Computed values

DFT (r2SCAN) gives Sc6ZrSe8 in Fm-3m an elastic shear modulus of 46.5 GPa, a Young's modulus of elasticity of 117 GPa, a Poisson's coefficient ν of 0.25, a density of 5.15 g/cm³, a bulk modulus under hydrostatic loading of 78.8 GPa and an elastic anisotropy (universal index) of 1.1.
r²SCAN+rVV10 gives C₁₆H₁₂CdN₁₀S₂ in P-1 an elastic shear modulus of 6.1 GPa, a Young's modulus of elasticity of 16.1 GPa, a Poisson's coefficient ν of 0.32, a density of 1.85 g/cm³, a bulk modulus under hydrostatic loading of 13.8 GPa and an elastic anisotropy (universal index) of 2.8.
DFT (r2SCAN) gives AsCuGeSe in R3m an elastic shear modulus of 31.7 GPa, a Young's modulus of elasticity of 82.8 GPa, a Poisson's coefficient ν of 0.30, a density of 5.54 g/cm³, a bulk modulus under hydrostatic loading of 70.3 GPa and an elastic anisotropy (universal index) of 0.59.
r²SCAN+rVV10 predicts that Sr(ClO₄)₂·4H₂O in P-1 has an elastic shear modulus of 9.3 GPa, a Young's modulus of elasticity of 24.9 GPa, a Poisson's coefficient ν of 0.34, a density of 2.48 g/cm³, a bulk modulus under hydrostatic loading of 24.9 GPa and an elastic anisotropy (universal index) of 1.3.
DFT (r2SCAN) gives Cs₂H₆Pt in Fm-3m an elastic shear modulus of 5.5 GPa, a Young's modulus of elasticity of 14.5 GPa, a Poisson's coefficient ν of 0.33, a density of 4.29 g/cm³, a bulk modulus under hydrostatic loading of 14.0 GPa and an elastic anisotropy (universal index) of 0.00.
r²SCAN+rVV10 gives CuIn₅Se₈ in P-42m an elastic shear modulus of 18.3 GPa, a Young's modulus of elasticity of 47.0 GPa, a Poisson's coefficient ν of 0.29, a density of 5.48 g/cm³, a bulk modulus under hydrostatic loading of 36.8 GPa and an elastic anisotropy (universal index) of 1.2.
DFT (r2SCAN) predicts that Pd₅Ta in Cmmm has an elastic shear modulus of 79.8 GPa, a Young's modulus of elasticity of 211 GPa, a Poisson's coefficient ν of 0.32, a density of 13 g/cm³, a bulk modulus under hydrostatic loading of 201 GPa and an elastic anisotropy (universal index) of 0.35.
DFT (r2SCAN) gives Fe₉ScY₂ in R-3m an elastic shear modulus of 51.0 GPa, a Young's modulus of elasticity of 133 GPa, a Poisson's coefficient ν of 0.30, a density of 6.55 g/cm³, a bulk modulus under hydrostatic loading of 113 GPa and an elastic anisotropy (universal index) of 0.24.
DFT (r2SCAN) predicts that Ba₂Ge₄MgZn₃ in P-4m2 has an elastic shear modulus of 39.7 GPa, a Young's modulus of elasticity of 96.9 GPa, a Poisson's coefficient ν of 0.22, a density of 5.85 g/cm³, a bulk modulus under hydrostatic loading of 57.6 GPa and an elastic anisotropy (universal index) of 0.24.
DFT (r2SCAN) gives Al₄PdSi in R-3m an elastic shear modulus of 37.2 GPa, a Young's modulus of elasticity of 99.2 GPa, a Poisson's coefficient ν of 0.33, a density of 3.84 g/cm³, a bulk modulus under hydrostatic loading of 99.2 GPa and an elastic anisotropy (universal index) of 1.4.
DFT (r2SCAN) predicts that AgCa₂Pd₃ in R-3m has an elastic shear modulus of 37.0 GPa, a Young's modulus of elasticity of 98.2 GPa, a Poisson's coefficient ν of 0.33, a density of 7.22 g/cm³, a bulk modulus under hydrostatic loading of 93.7 GPa and an elastic anisotropy (universal index) of 0.46.
r²SCAN+U gives KFe(SO4)2 in C2/m an elastic shear modulus of 24.7 GPa, a Young's modulus of elasticity of 61.0 GPa, a Poisson's coefficient ν of 0.23, a density of 2.88 g/cm³, a bulk modulus under hydrostatic loading of 31.0 GPa and an elastic anisotropy (universal index) of 1.4. Measurements on it find a density of 2.92 g/cm³ (yavapaiite, calculated from X-ray cell).
DFT (r2SCAN) gives GeNb₂V₃ in P6₃/mmc an elastic shear modulus of 69.7 GPa, a Young's modulus of elasticity of 186 GPa, a Poisson's coefficient ν of 0.34, a density of 7.60 g/cm³, a bulk modulus under hydrostatic loading of 191 GPa and an elastic anisotropy (universal index) of 0.34.
DFT (r2SCAN) predicts that Cu₂HfIn in P6₃/mmc has an elastic shear modulus of 62.3 GPa, a Young's modulus of elasticity of 162 GPa, a Poisson's coefficient ν of 0.30, a density of 10.6 g/cm³, a bulk modulus under hydrostatic loading of 134 GPa and an elastic anisotropy (universal index) of 0.07.
DFT (r2SCAN) gives Ca3CuSn3 in C2/m an elastic shear modulus of 31.9 GPa, a Young's modulus of elasticity of 78.4 GPa, a Poisson's coefficient ν of 0.23, a density of 4.79 g/cm³, a bulk modulus under hydrostatic loading of 48.0 GPa and an elastic anisotropy (universal index) of 0.12.
DFT (r2SCAN) predicts that MgO₉V₃ in C2/c has an elastic shear modulus of 17.7 GPa, a Young's modulus of elasticity of 43.7 GPa, a Poisson's coefficient ν of 0.24, a density of 2.58 g/cm³, a bulk modulus under hydrostatic loading of 26.9 GPa and an elastic anisotropy (universal index) of 0.86.
DFT (r2SCAN) predicts that B19 Mg₀.₅Cd₀.₅ has an elastic shear modulus of 27.5 GPa, a Young's modulus of elasticity of 70.0 GPa, a Poisson's coefficient ν of 0.27, a density of 5.44 g/cm³, a bulk modulus under hydrostatic loading of 51.0 GPa and an elastic anisotropy (universal index) of 0.04.
DFT (r2SCAN) gives Fe2Rh5Zn in I4/mmm an elastic shear modulus of 85.2 GPa, a Young's modulus of elasticity of 226 GPa, a Poisson's coefficient ν of 0.33, a density of 10.7 g/cm³, a bulk modulus under hydrostatic loading of 217 GPa and an elastic anisotropy (universal index) of 0.85.
DFT (r2SCAN) predicts that 2-manganese tetraphosphide has an elastic shear modulus of 125 GPa, a Young's modulus of elasticity of 291 GPa, a Poisson's coefficient ν of 0.16, a density of 4.10 g/cm³, a bulk modulus under hydrostatic loading of 144 GPa and an elastic anisotropy (universal index) of 0.34. Experiment gives it a density of 4.065 g/cm³ (triclinic 2-layer (2L), 298 K, X-ray density).
DFT (r2SCAN) predicts that Ir₄Si₃TiY₂ in P-4m2 has an elastic shear modulus of 66.3 GPa, a Young's modulus of elasticity of 178 GPa, a Poisson's coefficient ν of 0.34, a density of 10.5 g/cm³, a bulk modulus under hydrostatic loading of 186 GPa and an elastic anisotropy (universal index) of 0.28.
DFT (r2SCAN) predicts that InPdSr in P-62m has an elastic shear modulus of 19.4 GPa, a Young's modulus of elasticity of 52.4 GPa, a Poisson's coefficient ν of 0.35, a density of 6.88 g/cm³, a bulk modulus under hydrostatic loading of 58.1 GPa and an elastic anisotropy (universal index) of 1.3.
DFT (r2SCAN) gives SrPd2In in P63/mmc an elastic shear modulus of 25.5 GPa, a Young's modulus of elasticity of 65.2 GPa, a Poisson's coefficient ν of 0.28, a density of 7.27 g/cm³, a bulk modulus under hydrostatic loading of 43.9 GPa and an elastic anisotropy (universal index) of 0.94.
r²SCAN+rVV10 predicts that HfPS₅Tl in P-1 has an elastic shear modulus of 10.4 GPa, a Young's modulus of elasticity of 26.4 GPa, a Poisson's coefficient ν of 0.27, a density of 4.78 g/cm³, a bulk modulus under hydrostatic loading of 17.3 GPa and an elastic anisotropy (universal index) of 2.2.
DFT (r2SCAN) predicts that Pd₂ZnZr in Pmmn has an elastic shear modulus of 43.2 GPa, a Young's modulus of elasticity of 119 GPa, a Poisson's coefficient ν of 0.37, a density of 9.55 g/cm³, a bulk modulus under hydrostatic loading of 158 GPa and an elastic anisotropy (universal index) of 0.80.